At the rev-vdW-DF2//r²SCAN+rVV10 level, the reaction Al* + 3 HCl(g) + 2 CH3CN(g) → Al vacancy holding 3 H + AlCl3(CH3CN)2(g) at a top Al atom (originally bonded to 3 O) on bare alpha-Al2O3(0001) (1.37 nm^2 surface supercell) (remark: not checked against measurements) shows a ΔE_rxn per atom removed (overall reaction) of -2.77 eV.
According to HSE06-D3(BJ)//r²SCAN+rVV10, the reaction Zr* + 4 CF3COOH(g) → Zr vacancy holding 4 H + Zr(CF3COO)4(g) at a top Zr atom (originally bonded to 6 O) on bare (-111) surface of monoclinic ZrO2 (1.33 nm^2 surface supercell) (remark: r2SCAN+rVV10 missed its lab check on which materials etch) has a ΔE_rxn per atom removed (overall reaction) of -1.16 eV.
According to r²SCAN+rVV10, the reaction Mn* + 2 Cl* + H2(g) → Mn vacancy + MnHCl(g) + HCl(g) at a top Mn atom (originally bonded to 5 Cl) on MnCl2(10-14) surface (1.58 nm^2 surface supercell) (remark: this method missed its lab check on which materials etch) has a ΔE_rxn per atom removed (overall reaction) of 4.56 eV.